Computed values

FeN₂ [No. 58] was studied in PBEsol, where its volume equals 7.4 Å^3/atom.
TaSe₄ (110) [No. 124] (16.7 Å slab) was studied in HSE06, where its calculated E_g equals 0.00 eV.
A (100) film of Y2Ge3N4O3 (about 8 Å thick (on the ordered crystal's own axes), with As for the outermost N) was studied in MS-B86bl, where its CBM depth below vacuum equals 4.82 eV.
HfTiMoSi₆ [No. 3] was studied in HISS, where its density of states within about 0.4 eV of the Fermi energy equals 0.205 states/eV per atom.
SrAu₂Ga₂Sn (11-20) [No. 164] (9.0 Å slab) was studied in HSE06, where its workfunction equals 3.76 eV.
Within r2SCAN+D3(BJ), LaI₂ [No. 8] is found to have an a of 7.453 angstrom, a cell parameter along the b axis of 4.303 angstrom and a unit cell dimension c of 8.004 angstrom.
Within r2SCAN+D3(BJ), Y₂SiS [No. 141] is found to have a calculated E_g of 0.00 eV.
Hf₂Ir (100) [No. 139] (8.1 Å slab) was studied in r2SCAN, where its average nearest-neighbor distance equals 2.706 angstrom, its height difference between the highest and lowest nuclei in the film equals 6.348 angstrom and its shortest nearest-neighbor distance equals 2.645 angstrom.
A Br_Te center in CuInSTe [No. 9] (1-in-8 replacement) was studied in r2SCAN+SOC (remark: doubtful: it includes the strain energy of another functional's geometry), where its substitutional energy equals 0.44 eV.
B4PAsSb2 [R3m] was studied in r2SCAN, where its directionally averaged hole effective mass (harmonic mean) equals 0.222 m_0.
A free-standing 2D crystal of La₂PbI₂ [No. 164] (N = 3 layers) was studied in rVV10, where its cleaving energy equals 0.26 J/m^2.
Within optB86b-vdW, Sc2Ag2C [R-3m] is found to have a calculated E_g of 0.00 eV.
Hf2NbC3 [P-3m1] was studied in r2SCAN+rVV10+SOC, where its density of states within about 0.4 eV of the Fermi energy equals 0.237 states/eV per atom.
A Cd_Ti center in NiAs-type TiSe (1-in-18 replacement) was studied in r2SCAN+SOC, where its substitutional energy equals 2.47 eV.
Within PBEsol, a (10-11) thin film of Pt₂B (approximately 10 Å thick) is found to have an a of 2.898 angstrom, a cell parameter along the b axis of 21.29 angstrom, an average nearest-neighbor distance of 2.102 angstrom and an out-of-plane distance between the outermost atoms of 8.596 angstrom.
Within rMS-RPBEl, a free-standing 2D crystal of CrSeBr [No. 156] (N = 2 layers) (remark: doubtful) is found to have a CBM depth below vacuum of 3.87 eV.
Cu₆BiSbSe₈ [No. 38] was studied in PET-OMAD-S (machine-learned potential), where its highest Γ-point phonon frequency of the simulation cell equals 214.7 1/cm and its E_mix (ref. Cu₃SbSe₄ and Cu₃BiSe₄, both Pmm2) equals -0.457 meV/atom.
Within LDA, ordered Mg₀.₄Hg₀.₂Zn₀.₄Te (100) [No. 44] (8.9 Å slab) is found to have a calculated E_g of 1.61 eV.
Within sX-LDA, a (010) thin film of Au₄AgSn (~13 Å thick, indexed on the ordered crystal's axes, outermost Au replaced by In) is found to have a calculated E_g of 0.00 eV.
Within PBEsol+D3(BJ)-ATM, a sheet of Sb2S2Te [R3m] (2 layers) is found to have a cleaving energy of 0.69 J/m^2.
Within HSE06, TiAl (10-11) [No. 166] (10.0 Å slab) is found to have a workfunction of 4.24 eV.
Within r2SCAN+D3(BJ)-ATM, ordered Cd₀.₅Zn₀.₅O (010) [No. 33] (10.3 Å slab) is found to have an E_vac − E_VBM of 5.98 eV.
B substituting for Si (next to 3 Ge and 1 Sn) in Si2GeSn [R-3m] (1 in 16) was studied in r2SCAN, where its density of states within about 0.4 eV of the Fermi energy equals 0.098 states/eV per atom.
As measured, BaH2O7Cl2 (C2/c) has a formation enthalpy of -1069 kJ/mol (298 K). BaH2O7Cl2 [C2/c] was studied in PBEsol, where its formation energy from the elements equals -0.95 eV per atom.
HfZrTi2Te8 [C2/m] was studied in MS-B86bl, where its calculated E_g equals 0.00 eV.
Within LDA, a Mg_Fe center in RbFeS₂ [No. 71] (1-in-8 replacement) is found to have a total spin moment per cell of 4.072 μB and a maximum spin magnetic moment on a single atom of 3.232 μB.
Fr₂WBr₆ (111) [No. 225] (12.3 Å slab) was studied in r2SCAN, where its surface formation energy equals 0.09 J/m^2.
BaSr3Ni2Bi2O12 [P-4m2] was studied in PBEsol, where its volume equals 12.9 Å^3/atom.
Within vdW-DF2, a neutral Cu vacancy (11-fold site) in Cu3In2 [P-3m1] (45-atom cell) is found to have a density of states within about 0.4 eV of the Fermi energy of 0.216 states/eV per atom.
Within HSE06, Cu₃In (100) [No. 139] (7.6 Å slab) (remark: doubtful: it includes the strain energy of another functional's geometry) is found to have a surface formation energy of 1.14 J/m^2.
Within PBEsol+D3(BJ), an As_Se center in ordered CdS₀.₂₅Se₀.₂₅Te₀.₅ [No. 121] (1-in-4 replacement) (remark: doubtful: the moment doesn't fit the electron count, so bands are partly filled on this k-mesh) is found to have a total spin moment per cell of 0.838 μB and a maximum spin magnetic moment on a single atom of 0.148 μB.
GaAlNAs (100) [No. 31] (8.7 Å slab) was studied in HISS, where its calculated direct gap E_g,dir equals 2.429 eV.